DFT-HSE06 predicts that the point defect La_Te (q = 0) in Ba2La2NiTe2O12 (R-3) (cell size N_atoms = 38) (remark: doubtful) has a theoretical largest gap near E_F of 0.814 eV, a theoretical energy separation between the highest filled and lowest empty states of 0.814 eV, a total magnetic moment per cell of 3 μB and a maximum site-projected spin moment of 1.737 μB. DFT-HSE06 gives the point defect In_Pb (6-fold site) in Pb2STe (Pmc21) (on 1 of 16 sublattice sites) a theoretical largest gap near E_F of 0.409 eV and a theoretical energy separation between the highest filled and lowest empty states of 0.000 eV.